Computed values

[r²SCAN + SOC] GaTaO4 (Pnc2): valence spin splitting = 2 meV, conduction spin splitting = 0.00 meV, conduction spin splitting coefficient α = 0.11 eV Å
[r²SCAN + SOC] Lu(OH)2Br (P2_1/m): valence spin splitting = 0.00 meV, valence spin splitting coefficient α = 0.00 eV Å, conduction spin splitting = 0.00 meV, conduction spin splitting coefficient α = 0.00 eV Å
[r²SCAN + SOC] YScSe3 (Cmcm): valence spin splitting = 0.00 meV, valence spin splitting coefficient α = 0.00 eV Å, conduction spin splitting = 0.00 meV, conduction spin splitting coefficient α = 0.00 eV Å
[r²SCAN + SOC] FrY2CuS4 (Cmcm): valence spin splitting = 0.00 meV, valence spin splitting coefficient α = 0.00 eV Å, conduction spin splitting = 0.00 meV, conduction spin splitting coefficient α = 0.00 eV Å
[r²SCAN + SOC] FrPH4 (Cmcm): valence spin splitting = 0.00 meV, valence spin splitting coefficient α = 0.00 eV Å, conduction spin splitting = 0.00 meV, conduction spin splitting coefficient α = 0.00 eV Å
[r²SCAN + SOC] LiGaBr3 (P2_1/m): valence spin splitting = 0.00 meV, valence spin splitting coefficient α = 0.00 eV Å, conduction spin splitting = 0.00 meV, conduction spin splitting coefficient α = 0.00 eV Å
[r²SCAN + SOC] Ba2HgF6 (Immm): valence spin splitting = 0.00 meV, valence spin splitting coefficient α = 0.00 eV Å, conduction spin splitting = 0.00 meV, conduction spin splitting coefficient α = 0.00 eV Å
[r²SCAN + SOC] AuCl2 (P-1): valence spin splitting = 0.00 meV, valence spin splitting coefficient α = 0.00 eV Å, conduction spin splitting = 0.00 meV, conduction spin splitting coefficient α = 0.00 eV Å